Calculations on Na3MnRh3S8 (R-3m) with r2SCAN meta-GGA yield a mean Bader charge (Na) of 0.86 e, a mean Bader charge (Mn) of 1.35 e, a mean Bader charge (Rh) of 0.65 e and a mean Bader charge (S) of -0.73 e.
With r2SCAN meta-GGA, we obtain for BaPtF₆ (R3̄m, no. 166) a mean Bader charge (Ba) of 1.79 e, a mean Bader charge (Pt) of 2.03 e and a mean Bader charge (F) of -0.64 e.
With r2SCAN+U, we obtain for Rb₃TlPu₂O₉ (P3̄m1, no. 164) a mean Bader charge (Rb) of 0.87 e, a mean Bader charge (Tl) of 0.98 e, a mean Bader charge (Pu) of 2.70 e and a mean Bader charge (O) of -1.00 e.
With r2SCAN meta-GGA, we obtain for LaNiRhSbP (P4/nmm, no. 129) a mean Bader charge (La) of 1.58 e, a mean Bader charge (Ni) of -0.29 e, a mean Bader charge (Rh) of -0.48 e, a mean Bader charge (Sb) of -0.40 e and a mean Bader charge (P) of -0.41 e.
Calculations on Fe₃Ga (I4/mmm, no. 139) with r2SCAN meta-GGA yield a mean Bader charge (Fe) of 0.03 e and a mean Bader charge (Ga) of -0.08 e.
Calculations on U₃ScSb₅ (P6₃/mcm, no. 193) with r2SCAN+rVV10 yield a mean Bader charge (U) of 1.40 e, a mean Bader charge (Sc) of 1.45 e and a mean Bader charge (Sb) of -1.13 e.
With r2SCAN meta-GGA, we obtain for Pt₃Ag₂ (R3̄m, no. 166) a mean Bader charge (Pt) of -0.15 e and a mean Bader charge (Ag) of 0.22 e.
Calculations on Rb₈OBr₃Cl₃ (R3̄m, no. 166) with r2SCAN+rVV10 yield a mean Bader charge (Rb) of 0.82 e, a mean Bader charge (O) of -1.50 e, a mean Bader charge (Br) of -0.84 e and a mean Bader charge (Cl) of -0.86 e.
Calculations on Hf₂RhAu (C2/m, no. 12) with r2SCAN meta-GGA yield a mean Bader charge (Hf) of 1.71 e, a mean Bader charge (Rh) of -1.81 e and a mean Bader charge (Au) of -1.60 e.
With r2SCAN meta-GGA, we obtain for Ag₂Al (Cm, no. 8) a mean Bader charge (Ag) of -0.45 e and a mean Bader charge (Al) of 0.91 e.
Calculations on CaNi4Ag (F-43m) with r2SCAN meta-GGA yield a mean Bader charge (Ca) of 1.31 e, a mean Bader charge (Ni) of -0.28 e and a mean Bader charge (Ag) of -0.20 e.
Calculations on Rb2Rh(IO3)6 (R-3) with r2SCAN meta-GGA yield a mean Bader charge (Rb) of 0.90 e, a mean Bader charge (Rh) of 1.73 e, a mean Bader charge (I) of 2.67 e and a mean Bader charge (O) of -1.09 e.
With r2SCAN+rVV10, we obtain for C₁₁H₁₁N₃O₆S (Cc, no. 9) a mean Bader charge (C) of 0.21 e, a mean Bader charge (H) of 0.27 e, a mean Bader charge (O) of -1.07 e, a mean Bader charge (N) of -0.77 e and a mean Bader charge (S) of 3.38 e.
With r2SCAN+rVV10, we obtain for Sr2MgCl6 (P21/c) a mean Bader charge (Sr) of 1.65 e, a mean Bader charge (Mg) of 1.73 e and a mean Bader charge (Cl) of -0.84 e.
With r2SCAN+rVV10, we obtain for C₉H₁₁BrN₂O₄ (P2₁, no. 4) a mean Bader charge (C) of 0.24 e, a mean Bader charge (H) of 0.25 e, a mean Bader charge (O) of -0.86 e, a mean Bader charge (N) of -0.39 e and a mean Bader charge (Br) of -0.71 e.
Calculations on Cs2CuVSe4 (Fddd) with r2SCAN+rVV10 yield a mean Bader charge (Cs) of 0.80 e, a mean Bader charge (Cu) of 0.39 e, a mean Bader charge (V) of 1.42 e and a mean Bader charge (Se) of -0.85 e.
Calculations on Rb₃Sn₂I₅Br₂ (I4/mmm, no. 139) with r2SCAN+rVV10 yield a mean Bader charge (Rb) of 0.88 e, a mean Bader charge (Sn) of 1.01 e, a mean Bader charge (I) of -0.64 e and a mean Bader charge (Br) of -0.74 e.
With r2SCAN meta-GGA, we obtain for Fe₅B₂As (I4/mcm, no. 140) a mean Bader charge (Fe) of 0.44 e, a mean Bader charge (B) of -0.67 e and a mean Bader charge (As) of -0.85 e.
Calculations on Sr₈AsP₃Br₄ (R3̄m, no. 166) with r2SCAN+rVV10 yield a mean Bader charge (Sr) of 1.46 e, a mean Bader charge (As) of -2.01 e, a mean Bader charge (P) of -2.04 e and a mean Bader charge (Br) of -0.88 e.
Calculations on Fr₂AgAmI₆ (Fm3̄m, no. 225) with r2SCAN+rVV10 yield a mean Bader charge (Fr) of 0.86 e, a mean Bader charge (Ag) of 0.44 e, a mean Bader charge (Am) of 1.60 e and a mean Bader charge (I) of -0.62 e.
Calculations on RbTlAgCl6 (C2) with r2SCAN+rVV10 yield a mean Bader charge (Rb) of 0.89 e, a mean Bader charge (Tl) of 1.40 e, a mean Bader charge (Ag) of 0.86 e and a mean Bader charge (Cl) of -0.53 e.
With r2SCAN meta-GGA, we obtain for TaMnRuGa (F4̄3m, no. 216) a mean Bader charge (Ta) of 0.95 e, a mean Bader charge (Mn) of 0.24 e, a mean Bader charge (Ru) of -1.17 e and a mean Bader charge (Ga) of -0.02 e.
With r2SCAN meta-GGA, we obtain for TaRu₃ (Pm3̄m, no. 221) a mean Bader charge (Ta) of 1.43 e and a mean Bader charge (Ru) of -0.48 e.
Calculations on Dy₃CuSnSe₇ (P6₃, no. 173) with r2SCAN meta-GGA yield a mean Bader charge (Dy) of 1.91 e, a mean Bader charge (Cu) of 0.27 e, a mean Bader charge (Sn) of 1.29 e and a mean Bader charge (Se) of -1.04 e.